Within r²SCAN on HSE06 geometries, a substitutional Cl impurity in carbon (C) [Fd-3m, #227] (charge 0, spin 3/2, about C2v symmetry, nucleus: Cl with 4 C at 1.72 to 2.05 Å, part of the defect, 2.05 Å from the atom with the most spin) (remark: the ground state is unsure; the isotropic part lacks core polarization; in a test radical the isotropic part was over 25% off the all-electron value) is found to have an isotropic hyperfine parameter A_iso of chlorine-35 of 360 MHz and an A_aniso(³⁵Cl) (A∥ = A_iso + 2A_aniso) of -15.7 MHz.
A pair made of Cl incorporated on the C sublattice and a C vacancy in 4H-carborundum [P63mc, #186] (4H polytype, charge +2, spin 1/2, on the quasi-cubic site of C and the quasi-cubic site of C, about C1 symmetry, nucleus: Cl with 3 Si at 2.23 to 2.29 Å, part of the defect, 3.59 Å from the atom with the most spin) was studied in PBEsol on HSE06 geometries (remark: the isotropic part lacks core polarization; in a test radical the isotropic part was over 25% off the all-electron value), where its isotropic hyperfine parameter A_iso of chlorine-35 equals -4.30 MHz and its A_aniso(³⁵Cl) (A∥ = A_iso + 2A_aniso) equals -0.32 MHz.